bare, unpassivated amorphous InGaZnO4, surface Zn atom (bonded to 3 O, and to Cl of the adsorbate; 1.7 Å below the adsorbate-free surface's top heavy atom) beside intact adsorbed MoO2Cl2, surface coverage 0.86 nm⁻²
functional: r²SCAN ΔSCF on r²SCAN+rVV10 geometries
remark: its lab check passed, but had no case like this; one small patch, and a learned potential made the glass; partly dissociated, with a bond stretched by over 18%; at best metastable, as a reacted form is lower
core-level Zn 2p3/2 binding-energy shift (relative to the substrate's own line): 0.63 eV
initial-state part of the Zn 2p3/2 shift (relative to the substrate's own line): 0.61 eV
final-state (screening) part of the Zn 2p3/2 shift (relative to the substrate's own line): 0.02 eV